Computed values

Compound; System; Theory; Remark; Result
shorted ferroelectric capacitor of (001)-oriented HfO2 (space group Pca2_1) with LaO-terminated LaNiO3(001) electrodes; 8 cation planes thick, cubic perovskite LaNiO3 strained to fit the film, abrupt single-domain model, polarization counted from cubic fluorite; LDA on r2SCAN+rVV10 geometries; "not checked against measurements; the electrode is strained by up to 6.6%; an electrode reconstructed"; Ez in the film (+z along the out-of-plane polarization) -1.7 MV/cm
short-circuited CoSi2(001)/Hf0.5Zr0.5O2(001)/CoSi2(001) capacitor with a ferroelectric Pca2_1 film and Si-terminated electrodes; 12 cation planes thick, ordered alloy, fluorite-type CoSi2 strained to fit the film, abrupt single-domain model, polarization counted from cubic fluorite; r2SCAN+rVV10; "not checked against measurements; the electrode is strained by up to 5.1%"; Ez in the film (+z along the out-of-plane polarization) -0.1 MV/cm
W/o-Hf0.5Zr0.5O2/W stack in short circuit ((001)-oriented Pca2_1 film, (110)-oriented metal); 8 cation planes thick, ordered alloy, bcc W strained to fit the film, single domain, polarization counted from cubic fluorite, with Si in place of all the outermost cations at its top interface, polarized away from the top interface; RPBE on r2SCAN+rVV10 geometries; "not checked against measurements; an interface reacted"; Ez in the film (+z along the out-of-plane polarization) 1.7 MV/cm
Ru/o-Hf0.5Zr0.5O2/Ru stack in short circuit ((111)-oriented Pca2_1 film, (0001)-oriented metal); 6 cation planes thick, ordered alloy, hcp Ru strained to fit the film, abrupt single-domain model, polarization counted from cubic fluorite, with 1 O removed for each outermost cation at its top interface, polarized toward the top interface; TASK on r2SCAN+rVV10 geometries; not checked against measurements; Ez in the film (+z along the out-of-plane polarization) -2.8 MV/cm
a shorted capacitor of wurtzite Al0.67Sc0.33N (0001) between Al(001) electrodes; 8 cation planes thick, ordered alloy with zigzag chains of the rarer cation, fcc Al strained to fit the film, abrupt single-domain model; PBEsol on r2SCAN+rVV10 geometries; "not checked against measurements; an electrode reconstructed"; Ez in the film (+z along the out-of-plane polarization) 3.2 MV/cm
a shorted capacitor of wurtzite Al0.75Sc0.25N (0001) between B-ended TiB2(0001) electrodes; 8 cation planes thick, ordered alloy with zigzag chains of the rarer cation, AlB2-type TiB2 strained to fit the film, abrupt single-domain model; TASK on r2SCAN+rVV10 geometries; "not checked against measurements; the electrode is strained by up to 6.8%"; Ez in the film (+z along the out-of-plane polarization) 8.1 MV/cm
short-circuited TaC(111)/AlN(0001)/TaC(111) capacitor with a wurtzite film and C-terminated electrodes; 8 cation planes thick, rock-salt TaC strained to fit the film, abrupt single-domain model; RPBE on r2SCAN+rVV10 geometries; not checked against measurements; Ez in the film (+z along the out-of-plane polarization) 9.2 MV/cm
short-circuited capacitor of tetragonal P42/nmc ZrO2(100) with Ti-terminated TiN(111) electrodes; 8 cation planes thick, clamped to the polar phase's lattice, pseudocubic indices, fourfold axis in the plane along the polar phase's long axis, rock-salt TiN strained to fit the film, abrupt single-domain model; TASK on r2SCAN+rVV10 geometries; "not checked against measurements; a band edge is near the Fermi level in r2SCAN+rVV10, so carriers may spill into the film"; magnitude of E⊥ in the film 0.0 MV/cm
Mo/o-ZrO2/Mo stack in short circuit ((001)-oriented Pca2_1 film, (110)-oriented metal); 8 cation planes thick, bcc Mo strained to fit the film, abrupt single-domain model, polarization counted from cubic fluorite; TASK on r2SCAN+rVV10 geometries; not checked against measurements; Ez in the film (+z along the out-of-plane polarization) -1.1 MV/cm
short-circuited NbN(111)/Al0.67Sc0.33N(0001)/NbN(111) capacitor with a wurtzite film and Nb-terminated electrodes; 8 cation planes thick, ordered alloy with zigzag chains of the rarer cation, rock-salt NbN strained to fit the film, abrupt single-domain model; r2SCAN+rVV10; "not checked against measurements; the electrode is strained by up to 5.0%"; Ez in the film (+z along the out-of-plane polarization) -3.6 MV/cm
Ta/o-HfO2/Ta stack in short circuit ((001)-oriented Pca2_1 film, (110)-oriented metal); 8 cation planes thick, bcc Ta strained to fit the film, abrupt single-domain model, polarization counted from cubic fluorite; LDA on r2SCAN+rVV10 geometries; not checked against measurements; Ez in the film (+z along the out-of-plane polarization) 2.6 MV/cm
W/o-HfO2/W stack in short circuit ((001)-oriented Pca2_1 film, (110)-oriented metal); 8 cation planes thick, bcc W strained to fit the film, abrupt single-domain model, polarization counted from cubic fluorite; LDA on r2SCAN+rVV10 geometries; not checked against measurements; Ez in the film (+z along the out-of-plane polarization) 1.4 MV/cm
a shorted capacitor of polar (Pca21) HfO2 (001) between RhAl(110) electrodes; 8 cation planes thick, CsCl-type RhAl strained to fit the film, abrupt single-domain model, polarization counted from cubic fluorite; r2SCAN+rVV10; not checked against measurements; Ez in the film (+z along the out-of-plane polarization) 2.2 MV/cm
tetragonal P4mm PbTiO3(001) ferroelectric capacitor with Pt(001) electrodes under short-circuit boundary conditions; 17 cation planes thick, ending in PbO, fcc Pt strained to fit the film, abrupt single-domain model, with Sr in place of all the outermost cations at its top interface, polarized toward the top interface; TASK on r2SCAN+rVV10 geometries; "not checked against measurements; carriers spilled into the film in r2SCAN+rVV10, so barriers and fields reflect a pinned band edge, not the interface"; Ez in the film (+z along the out-of-plane polarization) -5.1 MV/cm
wurtzite AlN(0001) capacitor with shorted NiAl(110) electrodes; 8 cation planes thick, CsCl-type NiAl strained to fit the film, abrupt single-domain model; LDA on r2SCAN+rVV10 geometries; "not checked against measurements; the electrode is strained by up to 6.0%"; Ez in the film (+z along the out-of-plane polarization) 2.2 MV/cm
a shorted capacitor of tetragonal (P4mm) BaTiO3 (001) between SrO-ended SrRuO3(001) electrodes; 13 cation planes thick, ending in TiO2, cubic perovskite SrRuO3 strained to fit the film, abrupt single-domain model; r2SCAN+rVV10; not checked against measurements; Ez in the film (+z along the out-of-plane polarization) -2.3 MV/cm
wurtzite AlN(0001) capacitor with shorted IrAl(110) electrodes; 8 cation planes thick, CsCl-type IrAl strained to fit the film, abrupt single-domain model; LDA on r2SCAN+rVV10 geometries; "not checked against measurements; the electrode is strained by up to 5.8%; sensitive to the k-mesh"; Ez in the film (+z along the out-of-plane polarization) -0.1 MV/cm
ZrN/o-HfO2/ZrN stack in short circuit ((001)-oriented Pca2_1 film, N-terminated (111) electrodes); 8 cation planes thick, rock-salt ZrN strained to fit the film, abrupt single-domain model, polarization counted from cubic fluorite; r2SCAN+rVV10; "not checked against measurements; the electrode is strained by up to 6.9%; an electrode reconstructed"; Ez in the film (+z along the out-of-plane polarization) 6.9 MV/cm
Ti/o-HfO2/Ti stack in short circuit ((001)-oriented Pca2_1 film, (0001)-oriented metal); 8 cation planes thick, hcp Ti strained to fit the film, abrupt single-domain model, polarization counted from cubic fluorite; TASK on r2SCAN+rVV10 geometries; not checked against measurements; Ez in the film (+z along the out-of-plane polarization) -2.9 MV/cm
a shorted capacitor of polar (Pca21) ZrO2 (111) between Cu(111) electrodes; 6 cation planes thick, fcc Cu strained to fit the film, abrupt single-domain model, polarization counted from cubic fluorite; RPBE on r2SCAN+rVV10 geometries; "not checked against measurements; the electrode is strained by up to 5.3%"; Ez in the film (+z along the out-of-plane polarization) -0.9 MV/cm
Mo/o-Hf0.5Zr0.5O2/Mo stack in short circuit ((001)-oriented Pca2_1 film, (110)-oriented metal); 8 cation planes thick, ordered alloy, bcc Mo strained to fit the film, abrupt single-domain model, polarization counted from cubic fluorite, with Al in place of all the outermost cations and 1/2 O removed for each outermost cation at its top interface, polarized toward the top interface; RPBE on r2SCAN+rVV10 geometries; not checked against measurements; Ez in the film (+z along the out-of-plane polarization) -3.0 MV/cm
tetragonal P4mm PbTiO3(001) ferroelectric capacitor with Pd(001) electrodes under short-circuit boundary conditions; 16 cation planes thick, ending in TiO2 below and PbO above, fcc Pd strained to fit the film, abrupt single-domain model, polarized away from the top interface; r2SCAN+rVV10; "not checked against measurements; carriers spilled into the film in r2SCAN+rVV10, so barriers and fields reflect a pinned band edge, not the interface"; Ez in the film (+z along the out-of-plane polarization) -4.8 MV/cm
a shorted capacitor of wurtzite AlN (0001) between MoO2-ended SrMoO3(001) electrodes; 8 cation planes thick, cubic perovskite SrMoO3 strained to fit the film, single domain; LDA on r2SCAN+rVV10 geometries; "not checked against measurements; an electrode reconstructed; an interface reacted; sensitive to spin"; Ez in the film (+z along the out-of-plane polarization) -6.9 MV/cm
wurtzite Al0.67Sc0.33N(0001) film sandwiched between two Mo(110) electrodes under short-circuit boundary conditions; 8 cation planes thick, ordered alloy with zigzag chains of the rarer cation, bcc Mo strained to fit the film, abrupt single-domain model, with 1 N added for each outermost cation at its top interface, polarized away from the top interface; PBEsol on r2SCAN+rVV10 geometries; "not checked against measurements; an electrode reconstructed"; Ez in the film (+z along the out-of-plane polarization) -4.3 MV/cm
tetragonal P4mm BaTiO3(001) slab between two TiC(001) contacts held at the same potential; 16 cation planes thick, ending in TiO2 below and BaO above, rock-salt TiC strained to fit the film, abrupt single-domain model, polarized away from the top interface; TASK on r2SCAN+rVV10 geometries; "not checked against measurements; the electrode is strained by up to 8.2%; sensitive to the k-mesh; carriers spilled into the film in r2SCAN+rVV10, so barriers and fields reflect a pinned band edge, not the interface"; Ez in the film (+z along the out-of-plane polarization) 0.1 MV/cm
tetragonal P4mm PbZr0.5Ti0.5O3(001) ferroelectric capacitor with Ag(001) electrodes under short-circuit boundary conditions; 17 cation planes thick, ending in (Zr,Ti)O2, ordered alloy, fcc Ag strained to fit the film, abrupt single-domain model; PBEsol on r2SCAN+rVV10 geometries; "not checked against measurements; sensitive to the k-mesh; a band edge is near the Fermi level in r2SCAN+rVV10, so carriers may spill into the film"; Ez in the film (+z along the out-of-plane polarization) -4.5 MV/cm
a shorted capacitor of tetragonal (P4mm) KNbO3 (001) between Co-ended CoAl(001) electrodes; 17 cation planes thick, ending in KO, CsCl-type CoAl strained to fit the film, abrupt single-domain model; r2SCAN+rVV10; "not checked against measurements; sensitive to spin; carriers spilled into the film in r2SCAN+rVV10, so barriers and fields reflect a pinned band edge, not the interface"; Ez in the film (+z along the out-of-plane polarization) -2.4 MV/cm
short-circuited HfN(111)/Al0.67Sc0.33N(0001)/HfN(111) capacitor with a wurtzite film and Hf-terminated electrodes; 8 cation planes thick, ordered alloy with zigzag chains of the rarer cation, rock-salt HfN strained to fit the film, abrupt single-domain model; LDA on r2SCAN+rVV10 geometries; "not checked against measurements; a band edge is near the Fermi level in r2SCAN+rVV10, so carriers may spill into the film"; Ez in the film (+z along the out-of-plane polarization) -2.3 MV/cm
tetragonal P4mm KNbO3(001) ferroelectric capacitor with Pd(001) electrodes under short-circuit boundary conditions; 16 cation planes thick, ending in NbO2 below and KO above, fcc Pd strained to fit the film, abrupt single-domain model, polarized toward the top interface, reached by spontaneous reversal from the opposite polarity; TASK on r2SCAN+rVV10 geometries; "not checked against measurements; carriers spilled into the film in r2SCAN+rVV10, so barriers and fields reflect a pinned band edge, not the interface"; Ez in the film (+z along the out-of-plane polarization) 1.8 MV/cm
tetragonal P4mm BaTiO3(001) slab between two VN(001) contacts held at the same potential; 17 cation planes thick, ending in TiO2, rock-salt VN strained to fit the film, abrupt single-domain model; LDA on r2SCAN+rVV10 geometries; "not checked against measurements; carriers spilled into the film in r2SCAN+rVV10, so barriers and fields reflect a pinned band edge, not the interface"; Ez in the film (+z along the out-of-plane polarization) -0.3 MV/cm
wurtzite Al0.67Sc0.33N(0001) film sandwiched between two Pt(111) electrodes under short-circuit boundary conditions; 8 cation planes thick, ordered alloy with zigzag chains of the rarer cation, fcc Pt strained to fit the film, abrupt single-domain model, with Mg in place of all the outermost cations at its top interface, polarized away from the top interface; LDA on r2SCAN+rVV10 geometries; not checked against measurements; Ez in the film (+z along the out-of-plane polarization) -0.1 MV/cm
short-circuited VN(111)/Hf0.5Zr0.5O2(111)/VN(111) capacitor with a ferroelectric Pca2_1 film and N-terminated electrodes; 6 cation planes thick, ordered alloy, rock-salt VN strained to fit the film, abrupt single-domain model, polarization counted from cubic fluorite; PBEsol on r2SCAN+rVV10 geometries; "not checked against measurements; the electrode is strained by up to 6.9%; an electrode reconstructed"; Ez in the film (+z along the out-of-plane polarization) -0.8 MV/cm